cubic ZrO2 (space group Fm-3m, cubic), type: rutile | the RPA on a second structure type (on r²SCAN's orbitals) | relative energy of the rutile form by the RPA: 25 meV per atom | absolute RPA energy difference from the rutile form: 25 meV per atom
Br2 Sr1 (space group Pnma, orthorhombic) | the RPA on a second structure type (on r²SCAN's orbitals) | relative energy of the rutile form by the RPA: 39 meV per atom | absolute RPA energy difference from the rutile form: 39 meV per atom